First-principles data

When CaY₂In₃ (P4/mmm, #123) is calculated with r2SCAN, the imaginary part of the interband dielectric function at 0.5 eV is 15, the imaginary part of the interband dielectric function at 0.75 eV is 22, the imaginary part of the interband dielectric function at 1 eV is 35, the imaginary part of the interband dielectric function at 1.25 eV is 31, the imaginary part of the interband dielectric function at 1.5 eV is 27 and the imaginary part of the interband dielectric function at 2 eV is 27.
We ran r2SCAN on La₂Ni₂Pd (P4/mbm, #127) and found that its free-carrier plasma frequency is 3.48 eV, its root-mean-square Fermi velocity is 3.95 ×10⁵ m/s, its ρλ is 16.9 ×10⁻¹⁶ Ω m², its smallest principal plasma frequency is 3.21 eV, its maximum Drude plasma frequency is 3.98 eV and its ρλ along the most favorable axis is 13.5 ×10⁻¹⁶ Ω m².